Formula & Space group & Case & Functional & Remark & Result \\
\hline
an extra Ge atom in amorphous Ta4N & - & relaxed from the largest voids, mean over sites & r2SCAN & not checked against measurements; a learned potential made the glass & insertion energy relative to bulk Ge -1.09 eV \\
Nb4N3 & I4/mmm & interstitial Mn & PBEsol on r2SCAN geometries & not checked against measurements & heat of solution of Mn from bulk manganese 3.89 eV \\
NbSi2 & P6222 & interstitial Au & PBEsol on r2SCAN geometries & not checked against measurements & heat of solution of Au from bulk gold 4.07 eV \\
TiSi$_2$O$_6$ with an amorphous structure & - & one Kr atom, at one cell's lowest site, centred 2.73 Å from the nearest atom of the undisturbed glass, closest contact Kr to O 2.98 Å & r2SCAN+rVV10 & not checked against measurements; a learned potential made the glass; bonds of the glass change; counted from a lower form of the glass & solution energy (relative to the free gas, negative if bound) 0.12 eV; solution-energy zero-point correction ΔE$_{ZPE}$ 0.02 eV \\
tungsten interstitial in amorphous Ta$_{39}$Al$_{14}$N$_{47}$ & - & relaxed from the largest voids, mean over sites & r2SCAN & not checked against measurements; a learned potential made the glass & insertion energy relative to bulk W 2.51 eV \\
N5 Ta4 & #87 & Au dopant on a N site, most stable of the symmetry-inequivalent sites, chemical-potential limits from the pure elements or the onset of spontaneous vacancies, other compounds neglected & PBEsol on r2SCAN geometries & not checked against measurements & solution energy of Au under Ta-rich conditions, relative to bulk Au 2.84 eV; solution energy of Au under N-rich conditions, relative to bulk Au 5.10 eV \\
NbC & Fm-3m & Sc on Nb's site & RPBE on r2SCAN geometries & not checked against measurements; the ideal crystal is unstable in this method & dissolution energy of Sc with elemental bulk Sc and Nb as reference states -0.66 eV \\
copper dialuminide & I4/mcm & Os$_\text{Cu}$, rich limits set by the pure elements or spontaneous vacancies, ignoring other compounds & PBEsol on r2SCAN geometries & not checked against measurements & solution energy of Os under Cu-rich conditions, relative to bulk Os -0.29 eV; solution energy of Os under Al-rich conditions, relative to bulk Os -0.82 eV \\
an extra Mo atom in amorphous TiSi2O6 & - & charge +3, Fermi level at mid-gap, mean over cells' lowest sites & r2SCAN+rVV10 on r2SCAN geometries & not checked against measurements; a learned potential made the glass & insertion energy relative to bulk Mo 0.99 eV; dissolution energy with respect to a free Mo atom -5.00 eV \\
tungsten semicarbide & P-31m & V_C–Cl complex, the lowest of the inequivalent C sites, Cl next to 6 W and 7 C, including the vacancy's formation, Cl taken from HCl with release of H2, removed C referred to the pure element & r2SCAN & not checked against measurements & dissolution energy neglecting zero-point vibrations 5.36 eV; heat of solution with zero-point correction 5.36 eV \\
ScAl & Pm-3m & Be$_\text{Sc}$ & RPBE on r2SCAN geometries & not checked against measurements; may not be converged with the cell's size & dissolution energy of Be with elemental bulk Be and Sc as reference states 1.52 eV \\
Ti$_2$AlN & P6$_3$/mmc & V_N–B complex, B next to 6 Ti, including the vacancy's formation, B taken from B2H6 with release of H2, removed N referred to the pure element & PBEsol on rescaled r2SCAN geometries & not checked against measurements & dissolution energy neglecting zero-point vibrations 3.20 eV; zero-point-corrected dissolution energy (zero-point term from r²SCAN) 2.89 eV \\
vanadium mononitride & P-6m2 & Au$_\text{V}$ & optB86b-vdW on r2SCAN geometries & not checked against measurements & dissolution energy of Au with elemental bulk Au and V as reference states 7.47 eV \\
amorphous Hf2Si2O5N2 & - & one triplet O2 molecule, at one cell's lowest site, centred 2.44 Å from the nearest atom of the undisturbed glass, closest contact O to O 2.64 Å & r2SCAN+rVV10 & not checked against measurements; a learned potential made the glass; the search can miss sites where the gas takes an electron or reacts & solution energy (relative to the free gas, negative if bound) 0.02 eV; solution-energy zero-point correction ΔE$_{ZPE}$ 0.04 eV \\
Mo$_3$Al & Pm-3n & Co$_\text{Mo}$, rich limits set by the pure elements or spontaneous vacancies, ignoring other compounds & RPBE on r2SCAN geometries & not checked against measurements & solution energy of Co under Mo-rich conditions, relative to bulk Co 1.00 eV; solution energy of Co under Al-rich conditions, relative to bulk Co 0.69 eV \\
Ti$_2$CN & I4$_1$/amd & Ni$_\text{C}$, an ordered alloy & PBEsol on r2SCAN geometries & not checked against measurements & solution energy of Ni relative to bulk Ni and diamond 3.31 eV \\